Simulation summary

[r2SCAN+rVV10] In-substitutional Al in freestanding ML InSe (remark: such values missed their lab check): (1+/0) donor level above the valence band = -0.26 eV, (1+/0) donor level below the conduction band = 2.33 eV, (+1/0) transition level referenced to vacuum = -6.53 eV
[r2SCAN-D4//ωB97X-D3(BJ)] gas-phase silylation reaction Ti(N(CH3)2)4 + Si2H6 → Ti(N(CH3)2)3(SiH3) + SiH3N(CH3)2 (remark: not checked against measurements; part of the path wasn't followed, so the barrier may be higher): 298 K activation enthalpy for the singlet channel measured from the separated-reactant asymptote = 81.4 kJ/mol
[binary-encounter-Bethe (BEB) theory on Hartree-Fock orbitals with an ωB97M-V threshold] gaseous Mo(C4H6)(CO), name: (butadiene)(carbonyl)molybdenum (remark: not checked against measurements; Hartree-Fock's electronic state may differ from DFT's): total electron impact ionisation cross-section at 8 eV = 0.603 Å², total electron impact ionisation cross-section at 10 eV = 1.86 Å², total electron impact ionisation cross-section at 12 eV = 3.24 Å², total electron impact ionisation cross-section at 15 eV = 5.34 Å², total electron impact ionisation cross-section at 20 eV = 9.12 Å², total electron impact ionisation cross-section at 30 eV = 14.5 Å²
[PBE0-D3(BJ)/SMD//B3LYP-D4] HF attack on a GeH3-SnH3 cluster representing GeSn with Ge–Sn bond rupture in aqueous medium, extra explicit H2O: 3, etchant: 1 mol/L, pathway: direct, no adduct (remark: this method missed its lab check): largest free energy barrier at 25 °C measured from the reactants or any preceding minimum = 141.7 kJ/mol, lg(k/s⁻¹) per bond from Eyring theory at 25 °C and c(etchant) = 1 mol/L = -12.0
[HSE06-D3(BJ)//r2SCAN+rVV10 with a ωB97M-V cluster correction] Si(111) with a monolayer of H (one on each outermost Si atom), etch step (*Si)Si(OH)3 + HF(g) → *SiH + SiF(OH)3(g) (HF breaking the last Si-Si back bond), simulation box with 1.15 nm² in-plane area (remark: not checked against measurements): energy change on adsorption of the intact reactant (negative if bound) = -0.51 eV, E_rxn (non-interacting products minus non-interacting reactants) = -1.28 eV, reaction energy ΔE_r (free reactants to adsorbed products, desorption excluded) = -1.55 eV, desorption energy E_des of the volatile product = 0.27 eV
[rev-vdW-DF2//r2SCAN+rVV10] amorphous HfO2 with 6.7 OH per nm², MoO2Cl2 adsorbed on a full inhibitor layer of trimethoxy(propyl)silane (bound by Si(nPr)(OMe)3 + H* → SiC5H13O2* + CH4O; 2.5 per nm²), less one molecule per cell,, 1.19 nm² cell (remark: not checked against measurements; includes a rearrangement of the surface; one patch of a glass that a learned potential made): molecular adsorption energy (negative if bound) = -1.27 eV
[rev-vdW-DF2] bilayer of α-In2Se3 (fourfold side down) on α-In2Se3 (fourfold side up) in AcBbA AbBcA stacking, with -4% biaxial strain applied, stacking notation starts at the bottom, capitals mark anions (remark: not checked against measurements; a layer's own planes slip at some shifts, so it may keep its form only by symmetry; sensitive to the choice of valence shells): total energy with respect to the AcBbA BcCaB configuration = 77.16 meV per unit cell, interlayer distance between facing atomic planes = 3.778 angstrom
[r2SCAN+rVV10] Si substituting for Al at the 180° domain wall on (21-30) in wurtzite AlN, IDB* kinked at intervals of 2½ cells, wall step carried by those kinks, +2% equibiaxial strain normal to P, charge +1, areal defect density on the wall of 1 per 82 Å²: minimum Si bond length at the lowest-energy domain-wall site = 1.78 angstrom, q_Bader(Si) at the most stable domain-wall site = 3.15 e, shortest Si bond length in the preferred domain = 1.78 angstrom, q_Bader(Si) in the preferred domain = 3.14 e
[r2SCAN] beta-trisilicon tetranitride [P6_3/m], iron-for-silicon substitution, total magnetization (μB): 5 for q = -1, 4 for q = -2 (remark: this method missed its lab check): (1-/2-) double acceptor level above the valence band = 3.34 eV, (1-/2-) double acceptor level below the conduction band = 1.65 eV
[HSE06 on r2SCAN geometries] amorphous GaZnO_x (Ga/Zn = 1/1), O atom (bonded to 2 Ga and 1 Zn; 1.91 Å from the defect) at interstitial H (charge -1; as a hydroxyl; nearest metals Ga at 2.4 Å, Zn at 2.4 Å, Ga at 2.7 Å, Ga at 2.8 Å and Ga at 2.8 Å) (remark: such values missed their lab check; a learned potential made the glass; metals trap two of the electrons, and in HSE06 such forms are almost never as stable as charge +1; includes a lasting rearrangement of the glass): oxygen-17 quadrupolar coupling C_Q = 4.03 MHz
[r2SCAN on r2SCAN+rVV10 geometries] pristine Rh(111), surface Rh atom (bonded to 9 Rh, and to Cl of the adsorbate; level with the adsorbate-free surface's top heavy atom; one of 8 alike) beside reacted PCl3 (split into P (on Rh) and 3 × Cl (on Rh)), surface coverage 1.01 nm⁻² (remark: other products may be lower): Bader effective charge of rhodium in the ground state = 0.08 e, QTAIM charge of Rh in the presence of the core hole, including the hole's charge = -0.05 e, spread of initial-state Rh 3d5/2 binding-energy shifts over like sites (maximum minus minimum) = 0.15 eV
[r2SCAN+rVV10 on rescaled PBEsol geometries] tungsten silicide, (3 3 -2) surface plane, C11b structure, unreconstructed, vicinal to (110), third lowest-energy edge termination in PBEsol at midway chemical potentials, whose least coordinated atom is W with 5 neighbours, with 1 fewer Si atom per period than the crystal and its terraces would have (remark: not checked against measurements): WF = 4.0 eV